Computed values

Compound  Symmetry  System  Method  Electron affinity (EA) [eV]
MgZn2Te3(11-20) surface  #156  4.4-Å-thick slab  HSE06@PBE  2.75
Cs2SnI6  Fm-3m  (111) surface, 20.9 Å film  PBE+D3  5.30
GeSi2N4(010) surface  #11  7.5-Å-thick slab  PBE  4.85
SnGeSeTe  P4mm  (110) surface, 11.8 Å film  PBEsol  3.81